Within DD-PBE0 on HSE06 geometries, the Zn(Al)–Y(Al) complex in alpha-alumina (R-3c) (charge +1, spin 1, about C1 symmetry, nucleus: Y with 8 O at 2.07 to 3.03 Å, part of the defect, 3.09 Å from the atom with the most spin) (remark: the isotropic part lacks core polarization) is found to have an isotropic hyperfine constant a of yttrium-89 of -5.38 MHz and an axial component b of the ⁸⁹Y hyperfine tensor (where A∥ = a + 2b) of -1.39 MHz.
Within HSE06, Co on Y's site in cubic Y2O3 (Ia-3) (charge +2, spin 3, on the Y site with 6 O at a mean 2.28 Å, about C1 symmetry, nucleus: Y with 6 O at 2.20 to 2.45 Å, 3.81 Å from the atom with the most spin) (remark: hardly checked against measurements for such a metal; a lower, rearranged state exists; the isotropic part lacks core polarization) is found to have an isotropic hyperfine constant a of yttrium-89 of 1.13 MHz and an axial component b of the ⁸⁹Y hyperfine tensor (where A∥ = a + 2b) of -0.19 MHz.
The V(O)–Y(Ge) complex in hexagonal germanium dioxide (charge 0, spin 1/2, about C1 symmetry, nucleus: Y with 6 O at 2.07 to 3.01 Å, part of the defect, 3.47 Å from the atom with the most spin) was studied in HSE06 (remark: this charge is never the stable one; the isotropic part lacks core polarization), where its isotropic hyperfine constant a of yttrium-89 equals -3.67 MHz and its axial component b of the ⁸⁹Y hyperfine tensor (where A∥ = a + 2b) equals -0.38 MHz.
Within DD-PBE0 on HSE06 geometries, the V(N)–Y(Al) complex in aluminum nitride (charge -1, spin 1, about Cs symmetry, nucleus: Y with 4 N at 2.20 to 2.89 Å, part of the defect and with the most spin) (remark: hardly checked against measurements for such a metal; the ground state is unsure; the orbital term is left out, and may be large; the isotropic part lacks core polarization) is found to have an isotropic hyperfine constant a of yttrium-89 of -11.1 MHz and an axial component b of the ⁸⁹Y hyperfine tensor (where A∥ = a + 2b) of -3.52 MHz.
The Y(Zr)–Y(Zr) complex in ordered Hf0.5Zr0.5O2 (Pc) (polar orthorhombic phase, Hf and Zr in alternate (001) planes, charge -1, spin 1/2, about C1 symmetry, nucleus: Y with 7 O at 2.16 to 2.35 Å, part of the defect, 4.43 Å from the atom with the most spin) was studied in PBEsol on HSE06 geometries (remark: this charge is never the stable one; the isotropic part lacks core polarization), where its isotropic hyperfine constant a of yttrium-89 equals -0.66 MHz and its axial component b of the ⁸⁹Y hyperfine tensor (where A∥ = a + 2b) equals -0.18 MHz.
The Y(Hf)–Si(Hf) complex in baddeleyite-type hafnium oxide (charge 0, spin 1/2, about C1 symmetry, nucleus: Y with 7 O at 2.14 to 2.77 Å, part of the defect, 4.58 Å from the atom with the most spin) was studied in r2SCAN on HSE06 geometries (remark: a lower, rearranged state exists; the isotropic part lacks core polarization), where its isotropic hyperfine constant a of yttrium-89 equals -3.31 MHz and its axial component b of the ⁸⁹Y hyperfine tensor (where A∥ = a + 2b) equals -0.88 MHz.
Within PBEsol on HSE06 geometries, the Y(Hf)–B(Si) complex in hafnium silicate (I41/amd) (charge -1, spin 1/2, about Cs symmetry, nucleus: Y with 8 O at 2.22 to 2.44 Å, part of the defect, 2.44 Å from the atom with the most spin) (remark: the isotropic part lacks core polarization) is found to have an isotropic hyperfine constant a of yttrium-89 of -8.98 MHz and an axial component b of the ⁸⁹Y hyperfine tensor (where A∥ = a + 2b) of -3.13 MHz.
The Y(Ge) defect in germanium (at the measured lattice, charge 0, spin 1/2, about C3v symmetry, nucleus: Y with 10 Ge at 2.69 to 3.58 Å, part of the defect, 3.58 Å from the atom with the most spin) was studied in DD-PBE0 on HSE06 geometries (remark: this charge is never the stable one; probably depends on the cell's size; sensitive to the k-mesh; the isotropic part lacks core polarization), where its isotropic hyperfine constant a of yttrium-89 equals -42.5 MHz and its axial component b of the ⁸⁹Y hyperfine tensor (where A∥ = a + 2b) equals -1.01 MHz.